Calculated properties

Formula  Case  Functional  Ground-state Bader charge of Mo [e]  Final-state Bader charge of Mo, including the core-hole charge [e]  Difference between the highest and lowest initial-state Mo 3d5/2 shifts of like atoms [eV]
bare Mo(110)  surface Mo atom (bonded to 10 Mo, and to C of the adsorbate; level with the adsorbate-free surface's top heavy atom; one of 2 alike) beside intact adsorbed RuCpEt(CO)2, coverage 0.89 per nm²  r2SCAN on r2SCAN+rVV10 geometries  0.24  -0.24  0.21